First-principles data

compound & system & functional & remark & result \\
\hline
amorphous InGaZnO4 generated with a cooling rate of 3 K/ps & O atom (bonded to 2 Ga and 2 Zn; 2.54 Å from the defect) at an O vacancy holding one H (charge +1; as H on metal; the missing O was bonded to 2 In, 1 Ga and 1 Zn; nearest metals In at 2.1 Å, Zn at 2.2 Å, Ga at 2.2 Å, In at 2.8 Å and Ga at 3.3 Å) & HSE06 on r2SCAN geometries & such values missed their lab check; a learned potential made the glass; includes a lasting rearrangement of the glass & electric quadrupole coupling constant C_Q of the O-17 nucleus 2.84 MHz \\
In-Ga-Zn oxide (amorphous, 1:1:2 metal atomic ratio) & O atom (bonded to 1 In and 2 Zn; 3.74 Å from the defect) at an O vacancy holding one H (charge -1; as H on metal; the missing O was bonded to 1 Ga and 2 Zn; nearest metals Ga at 1.8 Å, Zn at 2.0 Å, Zn at 2.6 Å, Zn at 3.2 Å and Zn at 3.7 Å) & r2SCAN & such values missed their lab check; a learned potential made the glass; it may ionize in a larger cell; metals trap two of the electrons, and in HSE06 such forms are almost never as stable as charge +1; includes a lasting rearrangement of the glass & electric quadrupole coupling constant C_Q of the O-17 nucleus 2.87 MHz; EFG tensor asymmetry 0.79 \\
In-Ga-Zn oxide (amorphous, 10:1:1 metal atomic ratio) & O atom (bonded to 3 In and 1 Zn; 2.82 Å from the defect) at an O vacancy (charge 0; the missing O was bonded to 2 In and 1 Zn; nearest metals In at 1.7 Å, In at 1.9 Å, Zn at 2.1 Å, In at 3.4 Å and In at 3.5 Å) & LAK on r2SCAN geometries & such values missed their lab check; a learned potential made the glass; it may ionize in a larger cell & electric quadrupole coupling constant C_Q of the O-17 nucleus 1.62 MHz \\
In-Ga-Zn oxide (amorphous, 2:1:2 metal atomic ratio) & O atom (bonded to 1 In and 2 Ga at 1.85 to 2.28 Å), defect-free, quenched sample 3 & LAK on r2SCAN geometries & such values missed their lab check; a learned potential made the glass; the sign means little, as η is near 1 & electric quadrupole coupling constant C_Q of the O-17 nucleus -3.58 MHz \\
In-Ga-Zn oxide (amorphous, 3:1:1 metal atomic ratio) & O atom (bonded to 4 In; 2.86 Å from the defect) at an O vacancy holding one H (charge +1; as H on metal; the missing O was bonded to 3 In and 1 Ga; nearest metals Ga at 1.7 Å, In at 2.3 Å, In at 2.6 Å, In at 2.7 Å and In at 3.3 Å) & r2SCAN & such values missed their lab check; a learned potential made the glass & electric quadrupole coupling constant C_Q of the O-17 nucleus 1.85 MHz; EFG tensor asymmetry 0.76 \\